| compound | symmetry | system | theory | result | measured |
|---|---|---|---|---|---|
| Ta (tantalum metal) | Im3̄m, #229 | +2.4% strain along [111], no Poisson relaxation | WC | basal-plane ρλ 4.305 10⁻¹⁶ Ω m²; c-axis resistivity–mean free path product 4.235 10⁻¹⁶ Ω m² | - |
| Zn2NiCu | P4/mmm | - | PBEsol | basal-plane ρλ 9.062 10⁻¹⁶ Ω m²; c-axis resistivity–mean free path product 6.523 10⁻¹⁶ Ω m² | - |
| Nb₂Mo₃ | I4/mmm, #139 | - | PBEsol | basal-plane ρλ 7.476 10⁻¹⁶ Ω m²; c-axis resistivity–mean free path product 8.886 10⁻¹⁶ Ω m²; Poisson's ratio from the Hill-averaged bulk and shear moduli 0.324; longitudinal acoustic velocity (polycrystalline average) 6.144 km/s; aggregate shear-wave velocity VS 3.138 km/s; elastic Debye temperature θD 414.4 K | Nb0.4Mo0.6 (alloy, bcc, Im-3m): Debye temperature = 429 K (calorimetric) |
| Y₂C (diyttrium carbide) | P3̄m1, #164 | - | PBEsol | basal-plane ρλ 13.57 10⁻¹⁶ Ω m²; c-axis resistivity–mean free path product 28.08 10⁻¹⁶ Ω m² | - |
| AlGeS₂ | R3̄m, #166 | - | r2SCAN | basal-plane ρλ 22.48 10⁻¹⁶ Ω m²; c-axis resistivity–mean free path product 30.60 10⁻¹⁶ Ω m² | - |
| InAuNiSn | P3m1 | - | r2SCAN | basal-plane ρλ 7.743 10⁻¹⁶ Ω m²; c-axis resistivity–mean free path product 15.24 10⁻¹⁶ Ω m² | - |
| La₂InGa | P4/mmm, #123 | - | r2SCAN | basal-plane ρλ 26.18 10⁻¹⁶ Ω m²; c-axis resistivity–mean free path product 25.04 10⁻¹⁶ Ω m² | - |
| Zr₂InSn | P4/mmm, #123 | - | PBEsol | basal-plane ρλ 10.90 10⁻¹⁶ Ω m²; c-axis resistivity–mean free path product 18.70 10⁻¹⁶ Ω m²; Poisson's ratio from the Hill-averaged bulk and shear moduli 0.360; longitudinal acoustic velocity (polycrystalline average) 4.300 km/s; aggregate shear-wave velocity VS 2.011 km/s; elastic Debye temperature θD 242.8 K | - |
| D022 TaPd3 | I4/mmm | - | r2SCAN | basal-plane ρλ 13.89 10⁻¹⁶ Ω m²; c-axis resistivity–mean free path product 17.95 10⁻¹⁶ Ω m² | - |
| LaGe₂ (lanthanum digermanide) | R3̄m, #166 | - | r2SCAN | basal-plane ρλ 13.72 10⁻¹⁶ Ω m²; c-axis resistivity–mean free path product 25.03 10⁻¹⁶ Ω m² | - |
| SrN₂ (strontium diazenide) | I4/mmm, #139 | - | PBEsol | basal-plane ρλ 14.62 10⁻¹⁶ Ω m²; c-axis resistivity–mean free path product 7.032 10⁻¹⁶ Ω m² | - |
| NbRhZn | I4mm | - | r2SCAN | basal-plane ρλ 15.88 10⁻¹⁶ Ω m²; c-axis resistivity–mean free path product 14.64 10⁻¹⁶ Ω m² | - |
| La₃ZnIn₂ | P4/mmm, #123 | - | PBEsol | basal-plane ρλ 23.70 10⁻¹⁶ Ω m²; c-axis resistivity–mean free path product 17.09 10⁻¹⁶ Ω m²; Poisson's ratio from the Hill-averaged bulk and shear moduli 0.306; longitudinal acoustic velocity (polycrystalline average) 3.431 km/s; aggregate shear-wave velocity VS 1.812 km/s; elastic Debye temperature θD 198.7 K | - |
| SrCuSi | P6̄m2, #187 | - | WC | basal-plane ρλ 10.41 10⁻¹⁶ Ω m²; c-axis resistivity–mean free path product 37.47 10⁻¹⁶ Ω m² | - |
| La₂PtZnSi₂ | P6̄m2, #187 | - | PBEsol | basal-plane ρλ 16.04 10⁻¹⁶ Ω m²; Poisson's ratio from the Hill-averaged bulk and shear moduli 0.296; longitudinal acoustic velocity (polycrystalline average) 4.471 km/s; aggregate shear-wave velocity VS 2.406 km/s; elastic Debye temperature θD 286.2 K | - |
| RuPt | P3̄m1, #164 | keeping the RuNi lattice | r2SCAN | basal-plane ρλ 4.543 10⁻¹⁶ Ω m²; c-axis resistivity–mean free path product 5.356 10⁻¹⁶ Ω m² | - |
| ZrHfMo | I4mm, #107 | keeping the ZrNbMo lattice | PBEsol | basal-plane ρλ 5.612 10⁻¹⁶ Ω m²; c-axis resistivity–mean free path product 9.632 10⁻¹⁶ Ω m² | - |
| Mg₄TiAg | P4/mmm, #123 | - | PBEsol | basal-plane ρλ 11.19 10⁻¹⁶ Ω m²; c-axis resistivity–mean free path product 36.90 10⁻¹⁶ Ω m²; Poisson's ratio from the Hill-averaged bulk and shear moduli 0.255; longitudinal acoustic velocity (polycrystalline average) 5.240 km/s; aggregate shear-wave velocity VS 3.006 km/s; elastic Debye temperature θD 369.9 K | - |
| SrCaRhGa | R3m | - | r2SCAN | basal-plane ρλ 15.20 10⁻¹⁶ Ω m²; c-axis resistivity–mean free path product 19.24 10⁻¹⁶ Ω m² | - |
| NbRh₂Zn | P4/mmm, #123 | keeping the MoRh₂Zn lattice | r2SCAN | basal-plane ρλ 6.125 10⁻¹⁶ Ω m²; c-axis resistivity–mean free path product 6.619 10⁻¹⁶ Ω m² | - |
| La₂ScCu | P4mm, #99 | keeping the La₂ScAg lattice | PBEsol | basal-plane ρλ 10.31 10⁻¹⁶ Ω m²; c-axis resistivity–mean free path product 17.48 10⁻¹⁶ Ω m² | - |
| Ta3NbN2 | P3m1 | - | PBEsol | basal-plane ρλ 10.95 10⁻¹⁶ Ω m²; c-axis resistivity–mean free path product 9.513 10⁻¹⁶ Ω m²; Poisson's ratio from the Hill-averaged bulk and shear moduli 0.298; longitudinal acoustic velocity (polycrystalline average) 5.685 km/s; aggregate shear-wave velocity VS 3.048 km/s; elastic Debye temperature θD 428.1 K | - |
| AuAg₂Zn | I4̄m2, #119 | keeping the AuCu₂Zn lattice | r2SCAN | basal-plane ρλ 8.225 10⁻¹⁶ Ω m²; c-axis resistivity–mean free path product 7.044 10⁻¹⁶ Ω m² | - |
| LaMgAg | I4/mmm | - | PBEsol | basal-plane ρλ 15.26 10⁻¹⁶ Ω m²; c-axis resistivity–mean free path product 19.20 10⁻¹⁶ Ω m²; Poisson's ratio from the Hill-averaged bulk and shear moduli 0.423; longitudinal acoustic velocity (polycrystalline average) 3.141 km/s; aggregate shear-wave velocity VS 1.150 km/s; elastic Debye temperature θD 132.5 K | - |